Q: What does DFT (LDA) give for Hf<sub>4</sub>S<sub>4</sub>Se<sub>3</sub>Te (No. 156)?
A: The D(E) averaged from about 0.4 eV below to about 0.4 eV above E<sub>F</sub> is 0.193 states/eV per atom.

Task: estimate the DFT-PBEsol result for AlPtV (No. 194) (nonmagnetic calculation).
Answer: D(E) averaged from about 0.4 eV below to about 0.4 eV above E<sub>F</sub> 1.070 states/eV per atom and energy relative to the ferromagnetically initialized configuration 0.26 meV per V atom

Task: estimate the DFT-r2SCAN result for O<sub>12</sub>Sc<sub>6</sub>Ta (No. 148) (constrained to the Gd<sub>6</sub>TaO<sub>12</sub> lattice).
Answer: D(E) averaged from about 0.4 eV below to about 0.4 eV above E<sub>F</sub> 0.589 states/eV per atom

Q: What does PBEsol+SOC give for Fe<sub>5</sub>Pt<sub>4</sub> (No. 139) ((001)-layered antiferromagnetic order)?
A: The D(E) averaged from about 0.4 eV below to about 0.4 eV above E<sub>F</sub> is 1.226 states/eV per atom, the maximum site-projected spin moment is 2.415 μB, the max. abs. orbital moment on a single atom is 0.062 μB and the E − E<sub>FM</sub> (reference started ferromagnetic) is 56.19 meV per Fe atom.

Task: estimate the DFT-r2SCAN result for AsGa<sub>2</sub>In<sub>4</sub>N<sub>5</sub> (No. 156).
Answer: D(E) averaged from about 0.4 eV below to about 0.4 eV above E<sub>F</sub> 0.154 states/eV per atom

Task: estimate the AM05 result for NiPtSi<sub>2</sub> (No. 6) ((001) biaxial strain, ε<sub>∥</sub> = +1.6%, ε<sub>⊥</sub> = 0).
Answer: D(E) averaged from about 0.4 eV below to about 0.4 eV above E<sub>F</sub> 0.293 states/eV per atom

Q: What does DFT-HSE06 give for FeRuZn<sub>6</sub> (No. 63)?
A: The D(E) averaged from about 0.4 eV below to about 0.4 eV above E<sub>F</sub> is 0.159 states/eV per atom and the maximum site-projected spin moment is 2.761 μB.

Task: estimate the MGGAC result for Bi<sub>2</sub>Pb<sub>9</sub>Sn (No. 123) (remark: doubtful: the k-mesh, or the interpolation on it, may be too coarse).
Answer: D(E) averaged from about 0.4 eV below to about 0.4 eV above E<sub>F</sub> 0.472 states/eV per atom